First-principles data

AM05 run on CuGaLaPd (R3m), (11-20) face, thickness t = 6.5 Å (remark: doubtful: it includes the strain energy of another functional's geometry) finished: surface energy γ = 1.3 J/m2
PBEsol run on GaPdRhZn (F-43m), (110) face, thickness t = 12.7 Å finished: work function φ = 4.9 eV
HSE06 run on In4Pd5Zr (P4/mmm), (101) face, thickness t = 9.8 Å finished: theoretical band gap Eg = 0.0 eV
LDA run on NiV (P4/mmm) (remark: doubtful: it includes the strain energy of another functional's geometry) finished: formation energy per atom = -0.2 eV atom⁻¹
r²SCAN run on Ca2GaPt2Sn3 (Cm) finished: bulk modulus B0 = 72 GPa
PBEsol+DMFT run on AuFe4Ti (F-43m) finished: long-time d-shell moment in the paramagnet (maximum over sites) = 1.268 μB, max. instantaneous d moment = 2.111 μB
r²SCAN run on CsTiTe2 (C2/c) (remark: doubtful) finished: electron effective mass m* = 1.77 m₀
r²SCAN run on MgMnRh2 (P4/mmm), neutral vacancy on the Mn sublattice, cell size N_atoms = 32 finished: average DOS within approximately ±0.4 eV of the Fermi level = 0.685 states/eV per atom, spin polarization near EF = 2.71 %, net μ_spin per cell = 4.132 μB, max. atomic spin moment ms = 3.960 μB
HSE06 run on Zr8Sn, (110) film, about 14 Å thick ({100} on the underlying cubic axes), with Hf for the outermost Zr finished: average DOS within approximately ±0.2 eV of the Fermi level = 1.260 states/eV per atom
r2SCAN+D3(BJ) run on ScSe2, free-standing 2D crystal finished: EA = 4.4 eV
r²SCAN run on Co5Te6 (R-3), (10-11) face, thickness t = 5.4 Å finished: mean nearest-neighbour (NN) spacing = 2.475 Å, slab thickness d between the centres of the outermost atoms = 4.106 Å, shortest interatomic distance = 2.453 Å
LDA run on ReS3SeW (Cm), free-standing 2D crystal, 2-layer finished: theoretical band gap Eg = 0.0 eV
MACE-MPA-0 (machine-learned potential) run on hexagonal NNi3, Sn substituting for Ni, substitution level 1/18 finished: substitution energy E_sub = 1.1 eV
r²SCAN run on AlAs3Ga2In3Sb3 (P31m) finished: G_Hill = 30.52 GPa, Young's modulus (Voigt–Reuss–Hill average) = 77.45 GPa, ΔH_mix relative to InGaAsSb (P3m1) and InAlAsSb (P3m1) = 0.736 meV/atom, Poisson's ratio from the Hill-averaged bulk and shear moduli = 0.269, empirical Vickers hardness estimate = 4.609 GPa, aggregate compressional wave velocity VP = 4.269 km s⁻¹
PBEsol run on ScIn5N6 (P3m1), neutral In vacancy (site 4 of 5), 36-atom cell finished: net μ_spin per cell = 3.001 μB, max. atomic spin moment ms = 0.489 μB
r²SCAN run on ordered Li2Zr0.5Ti0.5O3 (C2) finished: formation energy per atom = -3.0 eV atom⁻¹